According to r2SCAN ΔSCF on r2SCAN+rVV10 geometries, a surface Ir atom (bonded to 9 Ir, and to C of the adsorbate; 1.2 Å below the adsorbate-free surface's top heavy atom) beside intact adsorbed benzene on (2×2)-O_fcc/Ir(111) at θ_O = 0.25 (0.98 nm⁻² coverage) (remark: its lab check passed, but had no case like this; a bond of the surface opens) has an Ir 4f7/2 core-level binding energy (CLBE, Fermi-level reference, aligned to one measured peak) of 60.37 eV, an Ir 4f7/2 core-level shift with respect to the substrate line of -0.44 eV, an Ir 4f7/2 initial-state shift vs. the substrate line of -0.56 eV and a final-state (screening) contribution to the Ir 4f7/2 binding energy shift from the substrate line of 0.12 eV.